Computed values

According to MACE-MPA-0 (machine-learned potential), Ge1 Lu1 Pd1 (P6<sub>3</sub>mc, hexagonal) (remark: without LO-TO splitting) has a maximum zone-center phonon frequency (no LO-TO splitting) of 198 cm-1.

At the PET-MAD-S 1.6 (machine-learned potential) level, C1 N2 Ti2 V1 (I4/mmm, tetragonal) shows a B<sub>0</sub> of 254 GPa.

According to DFT-PBEsol, C3 Hf2 Ti1 (Immm, orthorhombic) has a volume of 11.5 A^3/atom.

According to DFT-PBEsol, Li1 Na7 Se4 (P-43m, cubic) has a static dielectric constant of 8.2.

According to DFT-r2SCAN, CsCl-type HfOs has an e-ph coupling constant of 0.071 and a 300 K electron mean free path of 79.61 nm.

According to DFT-PBEsol, NaHgF2 (R-3m) has a second-order elastic constant C<sub>44</sub> of -1.70 GPa.

According to DFT-PBEsol, C1 Hf4 N3 (Pm-3m, cubic) has an E<sub>form</sub> of -1.78 eV/atom.

According to GFN1-xTB (tight binding), wurtzite BP has a lowest ω<sub>opt</sub>(Γ) (< 0 if imaginary) of 191.7 cm-1.